r²SCAN on HSE06 geometries run on monoclinic HfO2, substitutional Si impurity at the Hf site next to a substitutional W impurity at the Hf site (Si(Hf)–W(Hf)), charge +1, spin 1/2, about C1 symmetry, nucleus: Hf with 7 O at 2.06 to 2.28 Å, 3.43 Å from the atom with the most spin (remark: hardly checked against measurements for such a metal; the isotropic part lacks core polarization) finished: Hf-177 isotropic HFCC = 25.4 MHz, dipolar ¹⁷⁷Hf hyperfine coupling constant T (A∥ = a_iso + 2T) = 0.57 MHz